Simulation summary

1. MgFe4O5 in P-1: PBEsol+DMFT at 600 K, paramagnetic largest DMFT instantaneous local moment m_inst along the spin quantisation axis 3.87 μ_B, largest PM-state long-lived site magnetic moment along one axis calculated with DMFT 3.85 μ_B, DMFT band gap in the paramagnetic phase 2.5 eV
2. hexagonal Al5 C5 V2 in P6₃/mmc, No. 194, double counting: fixed, bands: r2scan, kelvin: 600: r²SCAN+DMFT at 600 K with a fixed double counting, paramagnetic largest DMFT instantaneous local moment m_inst along the spin quantisation axis 2.31 μ_B
3. Fe2O3 in Ia-3: PBEsol+DMFT at 600 K, paramagnetic largest DMFT instantaneous local moment m_inst along the spin quantisation axis 4.75 μ_B, largest PM-state long-lived site magnetic moment along one axis calculated with DMFT 4.72 μ_B, DMFT band gap in the paramagnetic phase 4.0 eV; vs measured: band gap = 1.9 eV (β)
4. monoclinic Al1 Li2 Mn2 Ni1 O8 in P2₁, No. 4: PBEsol+DMFT at 600 K, paramagnetic largest DMFT instantaneous local moment m_inst along the spin quantisation axis 3.16 μ_B, largest PM-state long-lived site magnetic moment along one axis calculated with DMFT 3.00 μ_B, DMFT band gap in the paramagnetic phase 0.5 eV
5. infinite-layer SrFeO₂: PBEsol+DMFT at 600 K, paramagnetic largest DMFT instantaneous local moment m_inst along the spin quantisation axis 3.85 μ_B, largest PM-state long-lived site magnetic moment along one axis calculated with DMFT 3.81 μ_B, DMFT band gap in the paramagnetic phase 1.1 eV
6. tetragonal Mg7 Ni1 O8 in P4/mmm, No. 123: r²SCAN+DMFT at 600 K, paramagnetic largest DMFT instantaneous local moment m_inst along the spin quantisation axis 1.91 μ_B, largest PM-state long-lived site magnetic moment along one axis calculated with DMFT 1.88 μ_B, DMFT band gap in the paramagnetic phase 5.4 eV
7. orthorhombic O4 Sn1 V1 in Cmmm, No. 65: PBEsol+DMFT at 600 K, paramagnetic largest DMFT instantaneous local moment m_inst along the spin quantisation axis 1.53 μ_B, largest PM-state long-lived site magnetic moment along one axis calculated with DMFT 1.01 μ_B, DMFT band gap in the paramagnetic phase 0.7 eV
8. orthorhombic Cu1 O3 Si1 in Pmma, No. 51: PBEsol+DMFT at 600 K, paramagnetic largest DMFT instantaneous local moment m_inst along the spin quantisation axis 0.94 μ_B, largest PM-state long-lived site magnetic moment along one axis calculated with DMFT 0.86 μ_B
9. monoclinic Ca1 Fe1 O2 in C2/m, No. 12: PBEsol+DMFT at 600 K, paramagnetic largest DMFT instantaneous local moment m_inst along the spin quantisation axis 3.89 μ_B, largest PM-state long-lived site magnetic moment along one axis calculated with DMFT 3.87 μ_B, DMFT band gap in the paramagnetic phase 3.2 eV
10. tetragonal Co1 Cu2 Ge1 S4 in I4̄2m, No. 121: PBEsol+DMFT at 600 K, paramagnetic largest DMFT instantaneous local moment m_inst along the spin quantisation axis 2.85 μ_B, largest PM-state long-lived site magnetic moment along one axis calculated with DMFT 2.80 μ_B, DMFT band gap in the paramagnetic phase 1.2 eV
11. LuNiO₃ perovskite in P2₁/c, No. 14: PBEsol+DMFT at 600 K, paramagnetic largest DMFT instantaneous local moment m_inst along the spin quantisation axis 1.77 μ_B, largest PM-state long-lived site magnetic moment along one axis calculated with DMFT 1.63 μ_B, DMFT band gap in the paramagnetic phase 1.1 eV